DFT results

1. L12 TiPd₃, (311) surface plane, 4.7 Å thick layer: PET-OMat-S (machine-learned potential) surface formation energy 1.7 J/m2
2. CaZnGe in P-6m2, (11-20) surface, 6.3 Å film: vdW-DF3-opt2 average DOS within approximately ±0.2 eV of the Fermi level 0.578 states/eV per atom
3. triclinic Ca₃SiO₄Br₂ in P-1: GAM electron band mass 0.39 m₀
4. tetragonal CrNi₄ in I4/m, (001) surface plane, 3.4 Å thick layer: r²SCAN+SOC work function φ 4.5 eV
5. monoclinic SrCaTa₂N₂O₄ in Pm: HSE (remark: doubtful: it includes the strain energy of another functional's geometry) alloy formation enthalpy from the Pmc21 parent compounds SrTaNO₂ and CaTaNO₂ 6.618 meV/atom
6. cubic Ir₇Al in Fm-3m, neutral V_Al, 32-atom cell, Al-rich growth conditions: HSE (remark: doubtful: it includes the strain energy of another functional's geometry) E_form 4.0 eV
7. monoclinic Mg₂ZrTiN₄ in P2/m: r²SCAN lattice parameter along the a axis 5.369 angstrom, b-axis length 3.120 angstrom, c lattice constant 5.392 angstrom
8. monoclinic Y₆AuAg₅ in P2/m, (001) surface plane, 22.8 Å thick layer: PET-OMat-S (machine-learned potential) surface formation energy 0.9 J/m2
9. monoclinic SnC₂O₄ in C2/c, Pb_Sn, site fraction 1/6: r²SCAN+rVV10 (remark: doubtful) c lattice constant 8.090 angstrom
10. tetragonal NiCuAl in I4mm: GGA-PBEsol theoretical band gap 0.0 eV
11. TiMn2Ge in Fm-3m, Mg substituting for Ti, 1 in 8: r²SCAN (remark: doubtful) substitutional energy 1.0 eV
12. rhombohedral PdNiCu₂ in R-3m, (10-10) surface plane, 6.7 Å thick layer: HSE average DOS within approximately ±0.2 eV of the Fermi level 0.263 states/eV per atom, spin polarisation near the Fermi level -5.40 %, highest spin magnetic moment among all atomic sites 0.982 μB
13. VPd3Au12 in P4/mmm, Zn substituting for Pd (site 2 of 2), 1 in 6: r²SCAN lattice parameter along the a axis 4.053 angstrom, c lattice constant 16.41 angstrom, ⟨d⟩ from the doped site to its 12 NNs 2.870 angstrom, relative change in mean atomic volume -0.052 %
14. tetragonal Al₂S₂Se in I4₁md, neutral S_Se, 40-atom supercell, referenced to the pure elements: r²SCAN E_form -0.3 eV
15. rhombohedral KOsF₆ in R-3: vdW-DF-C09 ΔEf -2.3 eV/atom
16. tetragonal Ag₃Sn in I4/mmm, Cd_Ag (site 1 of 2), site fraction 1/24: GGA-PBEsol average DOS within approximately ±0.4 eV of the Fermi level 0.306 states/eV per atom
17. tetragonal VWGeSi₃ in P4mm, (110) surface plane, 9.0 Å thick layer: LDA work function φ 4.5 eV
18. monoclinic K₂AuBr₅ in C2/m: SevenNet-l3i5+D3(BJ) (machine-learned potential) ΔEf -1.2 eV/atom
19. monoclinic K₂SnHfSe₄ in P2/m, In_Sn, site fraction 1/4: vdW-DF-cx (remark: doubtful: it includes the strain energy of another functional's geometry) substitutional energy 0.2 eV
20. tetragonal Rb₂CuAuCl₂Br₄ in I4/mmm, (100) surface plane, 11.1 Å thick layer: HSE ionization energy 6.4 eV
21. triclinic K₂MgH₄Cr₂O₁₀ in P-1, vanadium dopant on a Cr site, site fraction 1/6: GGA-PBEsol (remark: doubtful: the cell isn't fully relaxed) substitutional energy 0.5 eV
22. orthorhombic Ti₃Cu₆Al in Amm2, Co_Cu (site 6 of 6), Co doping level: 16.7%: GGA-PBEsol lattice parameter along the a axis 4.305 angstrom, b-axis length 4.256 angstrom, c lattice constant 14.04 angstrom, ⟨d⟩ from the doped site to its 14 NNs 2.748 angstrom, relative change in mean atomic volume -2.109 %
23. rhombohedral SrS₂O₆ in R3, 2D sheet, 1-layer-thick film: HSE06+D3 theoretical band gap 7.3 eV
24. rhombohedral Ba₂BiNbO₆ in R3, neutral Baᵢ, 30-atom supercell, referenced to the pure elements: rev-vdW-DF2 (remark: doubtful: it includes the strain energy of another functional's geometry) E_form 2.4 eV
25. Sr2Rh4Sn3Bi in P-4m2, neutral Sn vacancy (4-fold site), 30-atom cell, from the pure elements: PET-MAD-S 1.6 (machine-learned potential) E_form 1.8 eV
26. rhombohedral HoTlS₂ in R-3m, (11-20) surface plane, 4.0 Å thick layer: GGA-PBEsol (remark: not the ground state) highest spin magnetic moment among all atomic sites 3.786 μB
27. rhombohedral Mg₂RhAl₃ in R-3m, Ir_Rh, Ir doping level: 25%: r²SCAN average DOS within approximately ±0.4 eV of the Fermi level 0.338 states/eV per atom
28. hexagonal LaPO₄, Sn_P, site fraction 1/6: HSE total magnetization of the cell 1 μB, highest spin magnetic moment among all atomic sites 0.211 μB
29. A15 V₃Ir in Pm-3n, Pt_Ir, Pt doping level: 12.5%: r²SCAN average DOS within approximately ±0.4 eV of the Fermi level 0.768 states/eV per atom
30. Pb5Sn2Se7 in P-1, Sb substituting for Sn, 1 in 4: GGA-PBEsol substitutional energy 0.9 eV
31. CsCl-type PdCu, Pt_Cu, Pt doping level: 3.12%: r²SCAN lattice parameter along the a axis 2.985 angstrom, ⟨d⟩ from the doped site to its 8 NNs 2.649 angstrom, relative change in mean atomic volume 0.605 %
32. rhombohedral Nb₃W₄ in R-3m, (0001) surface plane, 12.9 Å thick layer: mBEEF average DOS within approximately ±0.2 eV of the Fermi level 0.713 states/eV per atom